First-principles data

1. gaseous GeCl(OEt)⁻, doublet, anion of: chloro(ethoxo)germanium: ωB97X-D3(BJ) r(Ge-Cl) 2.368 Å, r(Ge-O) 1.858 Å, Cl–Ge–O angle 97 degrees
2. Ru(chd) adsorbed on Ru(0001) precovered with 7.5 CO per nm², 1.59 nm² cell, chd: 1,3-cyclohexadiene: rev-vdW-DF2 (remark: this method missed its lab check on clean surfaces; the clean surface's cell may differ in width) adsorption energy difference from the bare surface (positive if weaker) 0.18 eV
3. one Ne atom on free-standing monolayer 1T-HfS2 with one S vacancy in the upper face: rev-vdW-DF2 on r²SCAN+rVV10 geometries (remark: r2SCAN+rVV10 missed its lab check on the few such cases measured) adsorption energy (in its physisorption well on the upper side, negative if bound) -0.060 eV, adsorption energy (in its physisorption well on the way out below, negative if bound) -0.037 eV
4. an isolated pair of neutral B and Cd atoms, lowest electronic state found, head-on collision, by centre-of-mass energy: scalar-relativistic ωB97M-V (remark: not checked against measurements) minimum internuclear distance at a collision energy of 1000 eV 0.3919 Å, minimum internuclear distance at a collision energy of 3000 eV 0.2491 Å